compound	case	theory	remark	result
amorphous In-Zn oxide (In:Zn = 1:2)	metal atom (of those within 4 Å) whose 1s level changes most at an O vacancy (charge +2)	HSE06 on r²SCAN geometries	such values missed their lab check; a learned potential made the glass; some sites include a lasting rearrangement of the glass	mean absolute ⁶⁷Zn quadrupolar coupling constant C_Q over 4 sites where that atom is Zn 53.8 MHz; smallest absolute ⁶⁷Zn NQCC (C_Q) of 4 sites with Zn in that position 48.7 MHz; upper end of the range of ⁶⁷Zn C_Q magnitudes across 4 sites occupied by zinc 56.2 MHz; 1σ scatter of absolute ⁶⁷Zn C_Q values over 4 sites occupied by Zn 3.5 MHz
amorphous In-Zn-O with In:Zn = 2:1	nearest metal to an H on metal at interstitial H (charge -1)	HSE06 on r²SCAN geometries	such values missed their lab check; a learned potential made the glass; most sites probably have a lower form	mean absolute ⁶⁷Zn quadrupolar coupling constant C_Q over 4 sites where that atom is Zn 20.4 MHz; smallest absolute ⁶⁷Zn NQCC (C_Q) of 4 sites with Zn in that position 16.7 MHz; upper end of the range of ⁶⁷Zn C_Q magnitudes across 4 sites occupied by zinc 23.7 MHz; 1σ scatter of absolute ⁶⁷Zn C_Q values over 4 sites occupied by Zn 2.9 MHz
InGaZnO4 (amorphous, low density, 5.53 g/cm³)	metal with a share of the trapped electrons at interstitial H (charge -1; with two electrons trapped on metals)	HSE06 on r²SCAN geometries	such values missed their lab check; a learned potential made the glass; most sites may ionize in a larger cell; some sites include a lasting rearrangement of the glass; most sites are probably less stable than at charge +1	mean absolute ⁶⁷Zn quadrupolar coupling constant C_Q over 8 sites where that atom is Zn 25.5 MHz; smallest absolute ⁶⁷Zn NQCC (C_Q) of 8 sites with Zn in that position 18.4 MHz; upper end of the range of ⁶⁷Zn C_Q magnitudes across 8 sites occupied by zinc 32.4 MHz; 1σ scatter of absolute ⁶⁷Zn C_Q values over 8 sites occupied by Zn 5.5 MHz
amorphous oxide with a metal composition of In:Ga:Zn = 2:1:3	nearest metal to an H on metal at interstitial H (charge -1)	DFT-r2SCAN	such values missed their lab check; a learned potential made the glass; some sites aren't minima in HSE06; most sites probably have a lower form	mean absolute ⁶⁷Zn quadrupolar coupling constant C_Q over 4 sites where that atom is Zn 24.7 MHz; smallest absolute ⁶⁷Zn NQCC (C_Q) of 4 sites with Zn in that position 16.0 MHz; upper end of the range of ⁶⁷Zn C_Q magnitudes across 4 sites occupied by zinc 37.9 MHz; 1σ scatter of absolute ⁶⁷Zn C_Q values over 4 sites occupied by Zn 9.6 MHz